DFT results

Pb$_{2}$CdO$_{2}$I$_{2}$ (space group #12) by rVV10 → cell volume per atom 26 Å³/atom
Y$_{2}$ScNiCu$_{2}$Al$_{3}$ (space group #38) by DFT (LDA) → cell volume per atom 17 Å³/atom
ordered Cd$_{0.25}$Hg$_{0.25}$Zn$_{0.5}$S (space group #8), uniaxially strained by +1.5% along [010] by DFT-PBEsol → cell volume per atom 22 Å³/atom
β-YAl$_{3}$ (space group #166) by DFT (LDA) → cell volume per atom 18 Å³/atom
ordered Mg$_{0.5}$Zn$_{0.5}$InF$_{3}$ (space group #225) by DFT (LDA) → cell volume per atom 13 Å³/atom
Zr$_{4}$Bi$_{3}$AsSe$_{4}$ (space group #8) by PET-OMAD-S (machine-learned potential) → cell volume per atom 23 Å³/atom
ordered Cs$_{0.5}$Rb$_{0.5}$K$_{2}$TeH (space group #139) by r²SCAN+D3(BJ)-ATM → cell volume per atom 33 Å³/atom
chalcopyrite BeSiAs$_{2}$ by PBEsol+D3(BJ) → cell volume per atom 18 Å³/atom